- Ni2AgAu [P2/m]: MS-PBEl net magnetization 0.42 Bohr magnetons per atom
- As2Ga2InN [Imm2]: HSE06 formation energy from the elements -0.14 eV atom⁻¹